Calculated properties

At the r2SCAN+D3(BJ) level, Hg4SSeTe2 in I-42m, #121 shows a computed energy of the lowest unoccupied state relative to the highest occupied state of 0.000 eV.
According to PBEsol, Sr4MgZnSb4 in Cm, #8 has an avg. distance from Mg to its 4 NNs of 2.886 Å and an avg. distance from Zn to its 4 NNs of 2.819 Å.
At the r2SCAN50+SOC level, Cs2CdTiO4 in I-4, #82 shows a median photon energy of the optical transitions of 13.22 eV.
According to HSE06, LiRaAgAs2 in I-4m2, #119 has a computed electronic band gap of 0.0 eV.